transition-state theory on r2SCAN+rVV10 run on clean copper (111) surface, reaction TiBr4 → TiBr3* + Br* at a full inhibitor layer of aniline (bound by aniline → C6H6N* + ½ H2; 5.4 per nm²), less one molecule per cell,, 10 Pa gas pressure, 1.48 nm² cell (remark: not checked against measurements; an inhibitor lifts off the surface, over an unknown barrier; from a constrained structure, not a true saddle; includes a rearrangement of the surface; the inhibitors move aside, over an unknown barrier; the top may be a constrained point on the way into the layer; with estimated vibrations) finished: log10 A (s⁻¹), reaction from the adsorbed state, 400 °C = 12.2, log k (base 10, k in s⁻¹) for the surface reaction from the adsorbed state at 400 °C = 8.6
transition-state theory on r2SCAN+rVV10 run on clean tungsten (110) surface, reaction [C6H6N]* + MoCp2H2 → H* + [C6H6N]MoH(C5H5)2* (MoCp2H2 = bis(cyclopentadienyl)dihydridomolybdenum) at a full inhibitor layer of aniline (bound by aniline → C6H6N* + ½ H2; 2.7 per nm²), 10 Pa gas pressure, 1.48 nm² cell (remark: not checked against measurements; from a constrained structure, not a true saddle; the true top may be higher; with estimated vibrations) finished: log10 A (s⁻¹), reaction from the adsorbed state, 250 °C = 12.2, log k (base 10, k in s⁻¹) for the surface reaction from the adsorbed state at 250 °C = -2.8
transition-state theory on r2SCAN+rVV10 run on bare Ru(0001), reaction [C4H9S]* + Ta(NtBu)(NMe2)3 → NMe2* + [C4H9S]Ta(NtBu)(NMe2)2 (Ta(NtBu)(NMe2)3 = (tert-butylimido)tris(dimethylamido)tantalum) at a full inhibitor layer of butanethiol (bound by BuSH → C4H9S* + ½ H2; 5.7 per nm²), 1.57 nm² cell, gas at 10 Pa (remark: not checked against measurements; a surface atom is drawn up, over an unknown barrier; from a constrained structure, not a true saddle; with estimated vibrations) finished: log10 A (s⁻¹), reaction from the adsorbed state, 250 °C = 9.3, log k (base 10, k in s⁻¹) for the surface reaction from the adsorbed state at 250 °C = -75.5
transition-state theory on r2SCAN+rVV10 run on hydroxylated monoclinic ZrO2(-111), with 4.5 bridging OH per nm², reaction O-[C3H9Si]* + MoO2Cl2 → O-MoO2Cl* + [C3H9Si]Cl at a full inhibitor layer of (dimethylamino)trimethylsilane (bound by SiMe3(NMe2) + H* → SiC3H9* + C2H7N; 3.0 per nm²), 1.33 nm² cell, gas at 10 Pa (remark: not checked against measurements; from a constrained structure, not a true saddle; the top may be a constrained point on the way into the layer; with estimated vibrations) finished: log10 A (s⁻¹), reaction from the adsorbed state, 400 °C = 10.6, log k (base 10, k in s⁻¹) for the surface reaction from the adsorbed state at 400 °C = 3.9, log10 of the reactive sticking coefficient at 400 °C = -11.4
transition-state theory on r2SCAN+rVV10 run on (0001) surface of wurtzite CoO bearing 5.7 bridging OH groups per square nanometre, representing cobalt native oxide, reaction O-[C6H11]* + Hf(NMe2)4 → O-Hf(NMe2)3* + [C6H11]NMe2* (Hf(NMe2)4 = tetrakis(dimethylamido)hafnium) at a full inhibitor layer of 3-hexyne (bound by hexyne + H* → C6H11*; 2.8 per nm²), less one molecule per cell,, 10 Pa gas pressure, 1.40 nm² cell (remark: not checked against measurements; an unconfirmed saddle; with estimated vibrations) finished: log10 A (s⁻¹), reaction from the adsorbed state, 250 °C = 7.0, log k (base 10, k in s⁻¹) for the surface reaction from the adsorbed state at 250 °C = -5.7
transition-state theory on r2SCAN+rVV10 run on disordered RuO2 layer on Ru(0001), with 3.8 OH per nm² (a model of ruthenium's native oxide), reaction [C6H5N]H* + Ru(EtCp)2 → [C6H5N]Ru(EtCp)* + EtCpH (Ru(EtCp)2 = bis(ethylcyclopentadienyl)ruthenium) at a full inhibitor layer of aniline (bound by aniline + OH* → C6H6N* + H2O; 3.8 per nm²), 1.57 nm² cell, gas at 10 Pa (remark: not checked against measurements; a higher saddle may lie on the way; an unconfirmed saddle; one patch of a glass that a learned potential made; with estimated vibrations) finished: log10 A (s⁻¹), reaction from the adsorbed state, 250 °C = 13.5
transition-state theory on r2SCAN+rVV10 run on a-Si3N4 surface bearing 4.3 NH2 groups and 4.3 NH groups per nm², reaction N-[C6H12BO2]* + HfCl4 → N-HfCl3* + [C6H12BO2]Cl at a full inhibitor layer of pinacolborane (bound by HBpin + H* → BC6H12O2* + H2; 1.7 per nm²), 10 Pa gas pressure, 1.16 nm² cell (remark: not checked against measurements; an unconfirmed saddle; its edge-sharing tetrahedra may be unusually reactive; one patch of a glass that a learned potential made; the slab has a lower form; with estimated vibrations) finished: log10 A (s⁻¹), reaction from the adsorbed state, 250 °C = 13.1, log k (base 10, k in s⁻¹) for the surface reaction from the adsorbed state at 250 °C = -3.8
transition-state theory on r2SCAN+rVV10 run on a-HfO2 slab with 6.7 surface OH per nm², reaction O-H* + Hf(OiPr)4 → O-Hf(OiPr)3* + iPrOH (Hf(OiPr)4 = tetraisopropoxohafnium) at a full inhibitor layer of (dimethylamino)trimethylsilane (bound by SiMe3(NMe2) + H* → SiC3H9* + C2H7N; 2.5 per nm²), less one molecule per cell,, 10 Pa gas pressure, 1.19 nm² cell (remark: not checked against measurements; one patch of a glass that a learned potential made; with estimated vibrations) finished: log10 A (s⁻¹), reaction from the adsorbed state, 250 °C = 9.1, log k (base 10, k in s⁻¹) for the surface reaction from the adsorbed state at 250 °C = 9.7